hybrid DFT (HSE06) run on orthorhombic AgCu2GaS4 [Pmn21, No. 31], neutral Ag-on-Ga antisite defect (Ag_Ga), 32 atoms per supercell, pure elements as reference (remark: doubtful: it includes the strain energy of another functional's geometry) finished: formation enthalpy = 3.31 eV
TASK run on W5S7Se3, substitutional Te impurity at the S site (Te_S) (site 3 of 7) in a sheet, substituted fraction x = 1/14 (remark: doubtful) finished: electron affinity = 3.43 eV
DFT (LDA) run on SrCd2Ge2 [I4/mmm], (100) surface, 8.9 Å film (remark: doubtful: it includes the strain energy of another functional's geometry) finished: E_surf = 0.82 J/m^2
DFT (r2SCAN) run on chalcopyrite-ordered Ga2AsSb, (110) surface, 4.2-Å-thick slab finished: electron affinity = 3.75 eV
DFT (PBEsol) run on monoclinic CoPt2Ni3 [Cm, No. 8], (010) surface, 3.9-Å-thick slab finished: magnetic moment = 0.87 Bohr magnetons per atom
hybrid DFT (HSE06) run on Nb6SeS [Pm-3] finished: density of electronic states g(E) within roughly 0.4 eV on either side of the Fermi level = 0.448 states/eV per atom
DFT (PBEsol) run on NbGeTe4, neutral Te vacancy (V_Te) (next to 2 Nb and 3 Te) in a sheet, 36-atom supercell finished: thickness between the outermost atoms = 7.414 Å, average outward displacement of the defect's nearest neighbors = -0.039 Å, displacement d_max of the most displaced host atom = 0.656 Å
DFT (r2SCAN) run on orthorhombic Ca2Pt2SiGe5 [Amm2, No. 38] finished: volume = 19.4 Å³/atom
SCAN+rVV10 run on CoPtCu2 [I-4m2] (remark: doubtful: the run may have ended in a false, metastable or unconverged electronic or spin state) finished: density of electronic states g(E) within roughly 0.2 eV on either side of the Fermi level = 1.032 states/eV per atom, Fermi-surface average of vF = 2.582 10⁵ m/s, spin polarization near EF = -75.01 %, maximum local spin moment = 2.154 μB
SevenNet-l3i5 (machine-learned potential) run on orthorhombic Tm2Ni2Al [Immm, No. 71], (100) surface, 4.1-Å-thick slab finished: E_surf = 1.23 J/m^2
PET-MAD-S 1.6 (machine-learned potential) run on orthorhombic KCuO2 [Cmcm, No. 63], (100) surface, 4.5-Å-thick slab finished: E_surf = 0.28 J/m^2
DFT (PBEsol) run on UPtSn [P-62m], (10-10) surface, 12.6 Å film finished: mean nearest-neighbour distance = 2.794 Å, slab thickness between the outermost nuclei = 10.93 Å, minimum nearest-neighbour distance = 2.732 Å
r²SCAN+D3(BJ) run on orthorhombic SrCa2ZnN [Pmmm, No. 47] finished: density of electronic states g(E) within roughly 0.4 eV on either side of the Fermi level = 0.648 states/eV per atom
rev-vdW-DF2 run on tetragonal Rh2In2Sn [P4/mbm, No. 127], (100) surface, 7.1-Å-thick slab finished: work function Φ = 4.65 eV
DFT (r2SCAN) run on Ti4IrAu [P4/mmm], (110) surface, 6.4 Å film finished: E_surf = 2.14 J/m^2
DFT (r2SCAN) run on rhombohedral Cd5SSe3Te [R3m, No. 160], (11-20) surface, 8.6-Å-thick slab finished: electron affinity = 4.12 eV
PET-OMat-S (machine-learned potential) run on tetragonal Sc5ZrRh4 [P4/mmm, No. 123] finished: elastic modulus C44 = 50.79 GPa, Hill-averaged Poisson ratio = 0.288, speed of sound (longitudinal, polycrystalline) = 5.244 km s⁻¹, polycrystalline shear wave velocity = 2.861 km s⁻¹, Debye temperature ΘD from the average sound velocity = 361.1 K
HISS run on cubic TiVMoCo [F-43m, No. 216], (110) surface, 4.2-Å-thick slab finished: computed energy gap = 0.00 eV
DFT (r2SCAN) run on hexagonal Ba3AlN3 [P63/m, No. 176] finished: lattice constant a = 8.135 Å, c = 5.647 Å
BEEF-vdW run on tetragonal Sr2PtZn3Ga4 [P-4m2, No. 115], neutral Sr vacancy (V_Sr), 30-atom supercell finished: density of electronic states g(E) within roughly 0.4 eV on either side of the Fermi level = 0.436 states/eV per atom
hybrid DFT (HSE06) run on Y2GeO5 [C2/c], P substituting for Ge, 1 in 4 (remark: doubtful: it includes the strain energy of another functional's geometry) finished: substitution energy = 0.35 eV
PBEsol+D3(BJ) run on Cs2Na3LiAs2 [Pm], neutral Cs vacancy (site 2 of 2), 32-atom cell (remark: doubtful) finished: net spin magnetic moment per cell = 0.420 μB, maximum local spin moment = 0.042 μB
hybrid DFT (HSE06) run on monoclinic Cs2TlSb [P21/m, No. 11] finished: E_f = -0.39 eV atom⁻¹
hybrid DFT (HSE06) run on trigonal Sc4InAlN6 [P3m1, No. 156], substitutional Cd impurity at the In site (Cd_In), substituted fraction x = 1/4 (remark: doubtful: it includes the strain energy of another functional's geometry) finished: substitution energy = 2.33 eV
r²SCAN+SOC run on orthorhombic Ag2CuAl2 [Imm2, No. 44], neutral Al-on-Cu antisite defect (Al_Cu), 35-atom supercell finished: density of electronic states g(E) within roughly 0.4 eV on either side of the Fermi level = 0.287 states/eV per atom
r²SCAN+rVV10 run on tetragonal TiNi4Al5 [P4/mmm, No. 123], (110) surface, 8.0-Å-thick slab finished: work function Φ = 4.68 eV
hybrid DFT (HSE06) run on Sr2CuGe2 [C2/m], (010) surface, 8.7 Å film finished: computed energy gap = 0.00 eV
DFT (LDA) run on monoclinic TiCl2 [C2/m, No. 12], freestanding sheet, 2-layer slab finished: electron affinity = 4.57 eV
BEEF-vdW run on Pd3Au3Ag [P63/m], (0001) surface, 11.7 Å film finished: work function Φ = 5.40 eV
PBEsol+DMFT run on tetragonal LaRuFeP2 [I-4m2, No. 119], substitutional Zr impurity at the La site (Zr_La), substituted fraction x = 1/5 finished: largest long-lived d-shell local moment in the paramagnetic state = 0.189 μB, maximum equal-time d-shell moment = 1.692 μB
DFT (r2SCAN) run on monoclinic Pd5Au2Zn2 [C2/m, No. 12] finished: volume = 15.1 Å³/atom
DFT (r2SCAN) run on Zr3Nb2N5 [C2/m] finished: lattice constant a = 10.67 Å, cell parameter along the b axis = 3.193 Å, c = 7.771 Å, ρ = 7.612 g/cm^3, mean nearest-neighbour distance = 2.225 Å, cell angle beta (conventional cell) = 119.2 °